First-principles data

compound  symmetry  theory  remark  alloy formation enthalpy from the R3 parent compounds CaIn<sub>2</sub>PbBr<sub>6</sub> and CaTl<sub>2</sub>PbBr<sub>6</sub> [meV per atom]
CaTlInPbBr<sub>6</sub>  R3, rhombohedral  DFT-LDA  doubtful: it includes the strain energy of another functional's geometry  -0.262